Simulation summary

formation of the HOCHCH$_2$OH⁺/H⁻ ion pair in electron collisions with free HOCH$_2$CH$_2$OH molecules, parent molecule: ethylene glycol by ωB97M-V//ωB97X-D3(BJ) (remark: not checked against measurements) -> thermodynamic threshold (T = 0 K) 9.77 eV
the gas-phase ion-pair formation e⁻ + ScCl2(NEtMe) → ScCl(NEtMe)⁺ + Cl⁻ + e⁻ by ωB97M-V//ωB97X-D3(BJ) (remark: not checked against measurements) -> thermodynamic threshold (T = 0 K) 7.49 eV
EI fragmentation pathway TeF + e⁻ → Te⁺ + F + 2e⁻ (gas phase) by ωB97M-V//ωB97X-D3(BJ) (remark: not checked against measurements) -> thermodynamic threshold (T = 0 K) 12.49 eV
gas-phase electron-impact dissociative ionization GeOF + e⁻ → O⁺ + GeF + 2e⁻ by B2GP-PLYP-D3(BJ)//ωB97X-D3(BJ) (remark: not checked against measurements) -> thermodynamic threshold (T = 0 K) 17.47 eV
gas-phase dissociative electron attachment e⁻ + GaMe(NCO) → Ga(NCO)⁻ + CH3 by ωB97M-V//ωB97X-D3(BJ) (remark: not checked against measurements) -> thermodynamic threshold (T = 0 K) 0.59 eV
the gas-phase dissociative ionization e⁻ + InMe2(NHtBu) → InMe2 + NHtBu⁺ (rearranged) + 2 e⁻ by PBE0-D3(BJ)//ωB97X-D3(BJ) (remark: not checked against measurements) -> thermodynamic threshold (T = 0 K) 7.80 eV
gas-phase dissociative ionization e⁻ + SiH2(vinyl) → SiH2⁺ + C2H3 + 2 e⁻ by r2SCAN-D4//ωB97X-D3(BJ) (remark: not checked against measurements) -> thermodynamic threshold (T = 0 K) 12.24 eV
the gas-phase dissociative electron attachment e⁻ + PMe2(SMe) → PMe2 + SMe⁻ by PBE0-D3(BJ)//ωB97X-D3(BJ) (remark: not checked against measurements) -> thermodynamic threshold (T = 0 K) 1.11 eV
the gas-phase dissociative electron attachment e⁻ + Ga(PH3) → Ga⁻ + PH3 by B2GP-PLYP-D3(BJ)//ωB97X-D3(BJ) (remark: not checked against measurements; an atom's spin-orbit lowering may be too small) -> thermodynamic threshold (T = 0 K) 0.08 eV
gas-phase dissociative electron attachment e⁻ + Si(OMe)3(OCH2CF3) → Si(OMe)2(OCH2CF3) + OCH3⁻ by B2GP-PLYP-D3(BJ)//ωB97X-D3(BJ) (remark: not checked against measurements) -> thermodynamic threshold (T = 0 K) 3.84 eV
the gas-phase dissociative ionization e⁻ + HfCl2Br2 → HfClBr2 + Cl⁺ + 2 e⁻ by B2GP-PLYP-D3(BJ)//ωB97X-D3(BJ) (remark: not checked against measurements) -> thermodynamic threshold (T = 0 K) 18.15 eV
dissociative electron attachment to gas-phase CrO(OH) forming OH⁻ and CrO by PBE0-D3(BJ)//ωB97X-D3(BJ) (remark: not checked against measurements) -> thermodynamic threshold (T = 0 K) 2.80 eV
gas-phase dissociative ionization e⁻ + CuF(vtms) → CuF + SiMe3(vinyl)⁺ + 2 e⁻, vtms: vinyltrimethylsilane by PBE0-D3(BJ)//ωB97X-D3(BJ) (remark: not checked against measurements) -> thermodynamic threshold (T = 0 K) 10.96 eV
gas-phase dissociative electron attachment e⁻ + As(OEt)2 → As(OEt)⁻ + OEt by r2SCAN-D4//ωB97X-D3(BJ) (remark: not checked against measurements; a structure keeps a stray imaginary mode) -> thermodynamic threshold (T = 0 K) 1.99 eV
gas-phase dissociative ionization e⁻ + Hnacnac → CH3NC(CH3)CHCCH3⁺ (rearranged) + NHMe + 2 e⁻, parent molecule: N,N'-dimethyl-2,4-pentanediimine (enamine) by ωB97M-V//ωB97X-D3(BJ) -> thermodynamic threshold (T = 0 K) 9.48 eV
O⁻ production by DEA to gas-phase O$_3$ with O$_2$ as the neutral fragment, parent molecule: ozone by CCSD(T)//ωB97X-D3(BJ) (remark: not checked against measurements) -> thermodynamic threshold (T = 0 K) -0.70 eV
H⁻ production by DEA to gas-phase InHBr$_2$ with InBr$_2$ as the neutral fragment by r2SCAN-D4//ωB97X-D3(BJ) (remark: not checked against measurements) -> thermodynamic threshold (T = 0 K) 1.98 eV
gas-phase ion-pair formation e⁻ + GaMe2(OEt) → GaMe(OEt)⁺ + CH3⁻ + e⁻ by r2SCAN-D4//ωB97X-D3(BJ) (remark: not checked against measurements) -> thermodynamic threshold (T = 0 K) 9.55 eV
reaction W(CO)$_4$(PH$_3$)(g) + e⁻ → W(CO)$_4$⁻(g) + PH$_3$(g) by B2GP-PLYP-D3(BJ)//ωB97X-D3(BJ) (remark: not checked against measurements) -> thermodynamic threshold (T = 0 K) -0.19 eV
gas-phase dissociative electron attachment e⁻ + SiMeF → SiF⁻ + CH3 by PBE0-D3(BJ)//ωB97X-D3(BJ) (remark: not checked against measurements) -> thermodynamic threshold (T = 0 K) 2.18 eV
the gas-phase ion-pair formation e⁻ + Rh(MeCp)(C2H4)2 → Rh(C2H4)2⁺ + MeCp⁻ + e⁻ by ωB97M-V//ωB97X-D3(BJ) (remark: not checked against measurements; a ground state's spin is unsure) -> thermodynamic threshold (T = 0 K) 8.67 eV
e + NiCl(OH) → Cl + Ni(OH)+ + 2e (dissociative ionization, gas phase) by r2SCAN-D4//ωB97X-D3(BJ) (remark: not checked against measurements) -> thermodynamic threshold (T = 0 K) 12.78 eV
the gas-phase dissociative electron attachment e⁻ + CoF2(OH) → CoF2⁻ + OH by B2GP-PLYP-D3(BJ)//ωB97X-D3(BJ) (remark: not checked against measurements; spin-contaminated) -> thermodynamic threshold (T = 0 K) 0.22 eV
gas-phase dissociative ionization e⁻ + GaCl2(StBu) → GaCl(StBu) + Cl⁺ + 2 e⁻ by PBE0-D3(BJ)//ωB97X-D3(BJ) (remark: not checked against measurements) -> thermodynamic threshold (T = 0 K) 17.12 eV
gas-phase dissociative ionization e⁻ + AlMe(NMe2)2 → AlMe(NMe2) + NMe2⁺ + 2 e⁻ by B2GP-PLYP-D3(BJ)//ωB97X-D3(BJ) (remark: not checked against measurements; a ground state's spin is unsure; the ion is taken intact, though it has a lower isomer) -> thermodynamic threshold (T = 0 K) 12.72 eV
gas-phase ion-pair formation e⁻ + Si(iBu)F3 → SiF3⁻ + iBu⁺ (rearranged) + e⁻ by B2GP-PLYP-D3(BJ)//ωB97X-D3(BJ) (remark: not checked against measurements) -> thermodynamic threshold (T = 0 K) 8.30 eV
gas-phase dissociative ionization e⁻ + GeH2(PMe3) → GeH(PMe3)⁺ + H + 2 e⁻ by r2SCAN-D4//ωB97X-D3(BJ) (remark: not checked against measurements) -> thermodynamic threshold (T = 0 K) 9.16 eV
the gas-phase dissociative ionization e⁻ + SiF2(NH2) → SiF(NH2)⁺ + F + 2 e⁻ by r2SCAN-D4//ωB97X-D3(BJ) (remark: not checked against measurements) -> thermodynamic threshold (T = 0 K) 13.84 eV
ionizing electron–IrI(CO)$_2$ collision producing IrI(CO) + CO⁺ + 2e in the gas phase by r2SCAN-D4//ωB97X-D3(BJ) (remark: not checked against measurements; includes a large, rough spin-orbit shift; a ground state's spin is unsure) -> thermodynamic threshold (T = 0 K) 16.68 eV
e + CoF(CO)$_2$ → F + Co(CO)$_2$+ + 2e (dissociative ionization, gas phase) by ωB97M-V//ωB97X-D3(BJ) (remark: not checked against measurements) -> thermodynamic threshold (T = 0 K) 11.35 eV
the gas-phase dissociative ionization e⁻ + Al(SiMe3)Cl2 → AlCl2⁺ + SiMe3 + 2 e⁻ by B2GP-PLYP-D3(BJ)//ωB97X-D3(BJ) (remark: not checked against measurements) -> thermodynamic threshold (T = 0 K) 10.88 eV
reaction As(SiH$_3$)$_2$(g) + e⁻ → As(SiH$_3$)⁻(g) + SiH$_3$(g) by ωB97M-V//ωB97X-D3(BJ) (remark: not checked against measurements) -> thermodynamic threshold (T = 0 K) 1.12 eV